We ran r2SCAN meta-GGA on a Cl(O) center in anti-K2NiF4-type Bi2Ca4O (1 in every 5 substituted) and found that its unit cell dimension a is 4.797 Å, its unit-cell edge length c is 16.69 Å, its average of the 4 shortest interatomic distances from the doping site is 2.657 Å and its relative change in volume per atom is 3.741 %.

We ran r2SCAN meta-GGA on substitutional vanadium on the Mn site in cubic manganese aluminum (MnAl) [Pm-3m] (1 in every 16 substituted) and found that its unit cell dimension a is 3.038 Å, its average of the 8 shortest interatomic distances from the doping site is 2.630 Å and its relative change in volume per atom is 0.666 %.

When an Y(Zr) center in tetragonal CuPd9Zr2 [P4/mmm] (1 in every 4 substituted) is calculated with r2SCAN meta-GGA, the unit cell dimension a is 3.991 Å, the unit-cell edge length c is 11.77 Å, the average of the 12 shortest interatomic distances from the doping site is 2.856 Å and the relative change in volume per atom is 1.137 %.

When Ag2InBSe4 [I-4] is calculated with r2SCAN meta-GGA, the unit cell dimension a is 5.924 Å, the unit-cell edge length c is 10.70 Å, the density ρ is 5.813 g/cc, the mean nearest-neighbor separation is 2.292 Å and the average distance d_avg from Ag to the 4 nearest atoms is 2.666 Å.

We ran r2SCAN+rVV10 on a Ga(Sn) center (site 2 of 2) in trigonal Sn2Hf3S5Se5 [P3m1] (1 in every 6 substituted) and found that its unit cell dimension a is 3.687 Å, its unit-cell edge length c is 30.44 Å, its average of the 6 shortest interatomic distances from the doping site is 2.562 Å and its relative change in volume per atom is -1.076 %.

When an Ag(Ga) center in D03 GaFe3 (1 in every 8 substituted) is calculated with r2SCAN meta-GGA, the unit cell dimension a is 5.823 Å, the average of the 8 shortest interatomic distances from the doping site is 2.559 Å and the relative change in volume per atom is 1.490 %.

When trigonal Mg5SrP4 [P-3m1] is calculated with r2SCAN meta-GGA, the unit cell dimension a is 4.222 Å and the unit-cell edge length c is 13.80 Å.

We ran r2SCAN meta-GGA on tetragonal indium monobismuthide (InBi) [P42/mnm] and found that its unit cell dimension a is 8.256 Å, its unit-cell edge length c is 4.787 Å, its density ρ is 6.591 g/cc, its mean nearest-neighbor separation is 2.914 Å and its average distance d_avg from Bi to the 4 nearest atoms is 2.933 Å.

When CuSnSbSe3 [P21/m] is calculated with DFT (PBEsol), the unit cell dimension a is 8.245 Å, the lattice parameter b is 3.992 Å, the unit-cell edge length c is 8.829 Å, the density ρ is 6.290 g/cc, the mean nearest-neighbor separation is 2.665 Å and the lattice parameter β (conventional cell) is 100.7 °.

We ran r2SCAN meta-GGA on rhombohedral BiSn4Te5 [R-3m] and found that its unit cell dimension a is 4.603 Å and its unit-cell edge length c is 53.13 Å.

We ran r2SCAN meta-GGA on monoclinic AlGa3P2As2 [Pm] and found that its unit cell dimension a is 5.553 Å, its lattice parameter b is 3.935 Å, its unit-cell edge length c is 7.874 Å and its lattice parameter β (conventional cell) is 90.02 °.

When tetragonal ZnMgO2 [I-42d] (at a (001) biaxial strain of +0.75%) is calculated with DFT (PBEsol), the unit cell dimension a is 4.576 Å and the unit-cell edge length c is 9.071 Å.

We ran r2SCAN meta-GGA on a Pt(Y) center in CrB-type yttrium monosilicide (with 12.5% platinum) and found that its unit cell dimension a is 4.295 Å, its lattice parameter b is 10.44 Å, its unit-cell edge length c is 3.821 Å, its average of the 7 shortest interatomic distances from the doping site is 2.876 Å and its relative change in volume per atom is -1.573 %.

We ran r2SCAN meta-GGA on rhombohedral AlAg3 [R-3m] and found that its unit cell dimension a is 2.912 Å, its unit-cell edge length c is 54.98 Å, its density ρ is 8.651 g/cc, its mean nearest-neighbor separation is 2.803 Å and its shortest nearest-neighbor distance is 2.767 Å. Experimentally, AlAg3 (Mn type (cP20), P4332) has a density of 8.7 g/cm³.

We ran r2SCAN meta-GGA on a Tl(Ga) center in tetragonal Ga2In9Mg [P4/mmm] (1 in every 4 substituted) (remark: doubtful: the k-mesh, or the interpolation on it, may be too coarse) and found that its unit cell dimension a is 4.607 Å and its unit-cell edge length c is 14.05 Å.

We ran r2SCAN meta-GGA on Cd substituting for Au in NiAu4Cu2 [I4/mmm] (6.25% Cd) and found that its unit cell dimension a is 5.655 Å, its unit-cell edge length c is 6.932 Å, its average of the 10 shortest interatomic distances from the doping site is 2.742 Å and its relative change in volume per atom is 0.371 %.

When a Cl(P) center in zinc-blende aluminum monophosphide (1 in every 27 substituted) is calculated with HSE06 hybrid DFT, the unit cell dimension a is 5.480 Å, the average of the 4 shortest interatomic distances from the doping site is 2.644 Å and the relative change in volume per atom is 0.202 %.

We ran r2SCAN meta-GGA on tetragonal Bi4Mg2SrBa [I4mm] and found that its unit cell dimension a is 4.676 Å and its unit-cell edge length c is 24.52 Å.

When an Ir(Ta) center in trigonal tantalum disilicide (TaSi2) [P3212] (1 in every 9 substituted) is calculated with r2SCAN meta-GGA, the unit cell dimension a is 4.737 Å, the unit-cell edge length c is 6.577 Å, the average of the 10 shortest interatomic distances from the doping site is 2.694 Å and the relative change in volume per atom is -1.213 %.

When La3Sb [Pm-3m] is calculated with r2SCAN meta-GGA, the unit cell dimension a is 5.003 Å, the density ρ is 7.143 g/cc, the mean nearest-neighbor separation is 3.537 Å and the shortest nearest-neighbor distance is 3.537 Å.

We ran r2SCAN meta-GGA on a Ca(Mg) center (next to 3 Ag, 4 Au, 6 Mg and 1 Rh) in rhombohedral AgAu2RhMg4 [R-3m] (1 in every 16 substituted) and found that its unit cell dimension a is 4.577 Å, its unit-cell edge length c is 22.67 Å, its average of the 14 shortest interatomic distances from the doping site is 3.093 Å and its relative change in volume per atom is 2.350 %.

We ran r2SCAN+rVV10 on a Sc(W) center (next to 1 S) in monoclinic W3NbS4Te4 [Pm] (1 in every 6 substituted) and found that its unit cell dimension a is 5.956 Å, its lattice parameter b is 3.370 Å, its unit-cell edge length c is 13.65 Å, its mean dopant–nearest-neighbour distance is 2.423 Å and its relative change in volume per atom is 1.632 %.

We ran r2SCAN meta-GGA on Zn substituting for Al (next to 4 As) in InAl3As3Sb [Pm] (1 in 12) and found that its unit cell dimension a is 5.910 Å, its lattice parameter b is 4.162 Å, its unit-cell edge length c is 8.334 Å, its average of the 4 shortest interatomic distances from the doping site is 2.487 Å and its relative change in volume per atom is -0.200 %.

When rhombohedral Ga6InP7 [R3] is calculated with r2SCAN meta-GGA, the unit cell dimension a is 10.31 Å and the unit-cell edge length c is 9.554 Å.